First-principles data

α-cristobalite SiO2(101) with 4.9 single silanols per nm², band of the wag of CH2 bonded to two C (mixed with the C-C stretch of CH2 bonded to two C; C-C stretch of CH bonded to two C and Ir; the lower in wavenumber of 2 such; one mode per cell) at the reacting site after the step O-H* + Ir(MeCp)(chd) → O-Ir(chd)* + MeCpH (chd = 1,3-cyclohexadiene), 1.6 nm² cell by rev-vdW-DF2 (remark: such values missed their lab check in r2SCAN+rVV10; the product may have lower forms) → band position (harmonic approximation) 1251 cm^-1
nickel (Ni) (Fm-3m), surface step with line direction [011] on the (100) plane, single-layer height, without reconstruction by LDA on rescaled PBEsol geometries (remark: the same calculation in r2SCAN+rVV10 missed its lab check) → line energy of an isolated step (extrapolated from terraces 3.7 to 13.5 Å wide) 89.4 meV/Å
gaseous SbCl2(NEtMe), name: dichloro(ethylmethylamido)antimony by binary-encounter-Bethe (BEB) theory on G0W0 levels//ωB97X-D3(BJ) (remark: not checked against measurements) → electron collisional ionisation rate coefficient in a Maxwellian plasma with kT_e = 2 eV 5.9e-16 m³/s, electron collisional ionisation rate coefficient in a Maxwellian plasma with kT_e = 3 eV 4.8e-15 m³/s, electron collisional ionisation rate coefficient in a Maxwellian plasma with kT_e = 5 eV 3.2e-14 m³/s, electron collisional ionisation rate coefficient in a Maxwellian plasma with kT_e = 10 eV 1.6e-13 m³/s
Ru(0001) surface with a 1/4 ML p(2×2) oxygen adlayer in hcp hollow sites, C atom (in CH3; bonded to 3 H, and to Ru of the surface) of reacted ZnMe2 (split into CH3Zn (on Ru) and CH3 (on Ru)), coverage 0.99 × 10¹⁴ cm⁻² by RPBE ΔSCF on r2SCAN+rVV10 geometries (remark: its lab check passed, but had no case like this; other products may be lower) → C 1s core-level binding energy (CLBE, Fermi-level reference, aligned to one measured peak) 282.44 eV
indium zinc oxide (amorphous, 5 In per 1 Zn), O atom (neighbours Zn at 1.93 Å (which has 4 O), Zn at 1.99 Å (4 O), In at 2.07 Å (6 O)), pristine, quenched model 2, 1 eV broadening, energies calibrated against the measured ZnO peak by r2SCAN with a full core hole (remark: not checked against measurements; a learned potential made the glass) → cross section at the 1st of 5 maxima in the O K-edge NEXAFS spectrum 0.89 Mb, oxygen K-edge photoabsorption cross section at peak 2 of 5 0.88 Mb, σ_abs at the 3rd of 5 O K-edge peaks 0.53 Mb, σ_peak (O K-edge, peak 4 of 5) 0.41 Mb, σ_peak (O K-edge, peak 5 of 5) 0.41 Mb
fluorite calcium fluoride, La_Ca-O_F pair, charge 0, C3v symmetry, local vibrational mode: the only one, mainly a stretch of La-O by r2SCAN meta-GGA → Δω_harm (¹⁶O → ¹⁸O at the defect O) -23.8 cm^-1
amorphous In-Zn oxide (In:Zn = 1:1), In atom (bonded to 6 O; to 5 O without the defect; 2.68 Å from the defect) (the higher in shift of 2 such) at interstitial H (charge -1; as a hydroxyl; nearest metals Zn at 2.6 Å, Zn at 2.6 Å, In at 2.7 Å, In at 2.7 Å and Zn at 3.0 Å) by r2SCAN meta-GGA (remark: not checked against measurements; a learned potential made the glass; it may ionize in a larger cell; metals trap two of the electrons, and in HSE06 such forms are almost never as stable as charge +1; includes a lasting rearrangement of the glass; without the cell's charged background, about 0.2 eV higher per unit of positive charge; with the core hole its sign may differ) → In 1s binding energy shift in the initial-state approximation, relative to the In mean in the pristine film 0.51 eV, initial-state contribution to the In 1s binding energy shift, referenced to the same atom with no defect present 0.04 eV
P42/nmc tetragonal ZrO2, Ga on 6.25% of cation sites, compensating O vacancies on 1.56% of O sites, +1% biaxial strain relative to the polar phase's (001) plane, lowest-energy orientation for this phase, one Zr30Ga2O63 SQS cell by DFT (PBEsol) (remark: the same calculation in r2SCAN+rVV10 missed its lab check; the tetragonal cell has distorted in this method) → energy relative to the polar o-phase (Pca2_1) film -22.7 meV per formula unit
bare (0001) surface of β-Si3N4 in a reconstructed form, recoil ejection of Si from the surface, PKA: Si, 3 Si-N bonds to the surface, depth 0.66 Å below the highest atom, polar angle 50° from the outward normal, random unblocked azimuth, 1.50 nm² cell, 0 K by r2SCAN molecular dynamics (remark: not checked against measurements) → estimated residual outward kinetic energy of SiN after escape, for a recoil energy of 22.33 eV 0.63 eV, estimated residual outward kinetic energy of SiN after escape, for a recoil energy of 23.01 eV 1.17 eV, estimated outward kinetic energy Ek retained by the silicon atom after ejection by a recoil of 29.36 eV 4.20 eV
SiH2(NHtBu)2 adsorbed on bare TiN(111), ending in Ti, coverage 0.68 per nm², reacted: split into SiC8H21N2 (on Ti) and H (on Ti), 1 Si-H bond opened by r2SCAN+rVV10 (remark: this method missed its lab check; the slab's magnetism is unchecked; the slab's magnetism is probably much exaggerated; other products may be lower) → adsorption energy with surface reaction, referenced to the gas-phase molecule (exothermic negative) -4.39 eV
adsorbate-free Mo(110), S atom (bonded to 4 Mo of the surface) of reacted SF4 (split into S (on Mo) and 4 × F (on Mo)), coverage 0.89 × 10¹⁴ cm⁻² by r2SCAN ΔSCF on r2SCAN+rVV10 geometries (remark: its lab check passed, but had no case like this; other products may be lower) → S 2p3/2 core-level binding energy (CLBE, Fermi-level reference, aligned to one measured peak) 161.57 eV
hydroxylated anatase TiO2 (001) facet with 4.7 singly coordinated OH groups per nm², C atom (bonded to H and 2 C; one of 3 alike) of intact adsorbed pyridine, coverage 0.78 × 10¹⁴ cm⁻² by HSE06 ΔSCF on r2SCAN+rVV10 geometries (remark: not checked against measurements; the real surface's full reconstruction is left out) → C 1s core-level shift with respect to C with H and 2 C neighbors in free pyridine, mean over 3 such atoms -0.12 eV